Within r2SCAN+rVV10 with HSE06 band edges, La on Pb's site in galena (PbS) in Fm-3m (with the pure elements as reservoirs) (remark: not checked against measurements) is found to have a midgap formation energy of -4.41 eV and an energetically most favorable charge state, Fermi level halfway between VBM and CBM of 1 e.
Sb-site I in zincblende GaSb in F-43m, no. 216 (μ_i = μ_i(pure element) for every species) was studied in HSE06 (remark: an unsure finite-size correction; not checked against measurements), where its midgap formation energy equals 1.45 eV, its energetically most favorable charge state, Fermi level halfway between VBM and CBM equals 2 e, its defect formation energy ΔH_D,q (q = +2, E_F = E_V) equals 0.57 eV and its defect formation energy ΔH_D,q (q = 0, E_F = E_V) equals 2.16 eV.
Within r2SCAN+rVV10 with HSE06 band edges, Te-site Si in CdMg3Te4 in P-43m, no. 215 (ordered alloy, elemental reference states for all atomic chemical potentials) (remark: not checked against measurements) is found to have a midgap formation energy of 4.30 eV and an energetically most favorable charge state, Fermi level halfway between VBM and CBM of 0.00 e.
Sc-site Sr in Al7ScN8 in Cm, no. 8 (ordered alloy, elemental reference states for all atomic chemical potentials) was studied in HSE06 (remark: a hybrid suits this metal reservoir poorly; not checked against measurements), where its midgap formation energy equals 5.39 eV, its energetically most favorable charge state, Fermi level halfway between VBM and CBM equals -1 e, its defect formation energy ΔH_D,q (q = 0, E_F = E_V) equals 6.43 eV and its defect formation energy ΔH_D,q (q = -1, E_F = E_V) equals 8.07 eV.